Computed values

## monoclinic HfO₂ (space group P2₁/c), C on the O site neighboring a H interstitial defect (C(O)–Hᵢ), 3-coordinate O site, mean O–Hf bond length 2.08 Å, spin-only moments 0 μB (charge +1) and 1 μB (charge 0)
HISS results
remark: it has rearranged away from the named sites; a lower electronic state was found; one charge is never the lowest (negative U); such values missed their lab check
optical ionization energy (vertical) for electron detrapping from charge 0: 5.40 eV